GdCu₆ (Pnma) | r2SCAN | mean net atomic charge of Gd from Bader analysis 1.56 e | mean net atomic charge of Cu from Bader analysis -0.26 e
Ni6GaSn (P-6m2) | r2SCAN | size of the spin moment per nickel atom with spin-orbit interaction included 0.22 μ_B
K3Ge2Nb3O13 (P-62m) | r2SCAN | crystallographic density D_x 4.30 g/cm^3; vs experimental value: density = 4.19 g/cm³ (hexagonal, powder)
Sr₂AgN (Cmcm) | r2SCAN | Sr 4d partial density of states at the Fermi level per eV per Sr atom 0.075 | Ag 4d partial density of states at the Fermi level per eV per Ag atom 0.005 | N 2p partial density of states at the Fermi level per eV per N atom 0.060
α-silver gallate (R3̄m) | r2SCAN | elastic constant C11 259 GPa | elastic constant C12 94.6 GPa | elastic constant C13 79.6 GPa | elastic constant C33 449 GPa | elastic constant C44 13.3 GPa | elastic constant C14 2.6 GPa
Mg2WPd9 (P4/mmm) | r2SCAN | density of states at the Fermi energy including spin-orbit interaction 0.52 per eV per atom
MgAuBi (F4̄3m) | r2SCAN+rVV10 | density of states at the Fermi energy including spin-orbit interaction 0.14 per eV per atom
PbTaSe2 (P-6m2) | r2SCAN | per-atom electron population of the occupied Pb(6s) states 1.9 | barycentre of the filled part of the Pb 6s band referenced to the Fermi energy -8.44 eV | per-atom electron population of the occupied Pb(6p) states 1.8 | per-atom electron population of the occupied Ta(5d) states 4.0 | barycentre of the filled part of the Ta 5d band referenced to the Fermi energy -2.83 eV | per-atom electron population of the occupied Se(4p) states 4.4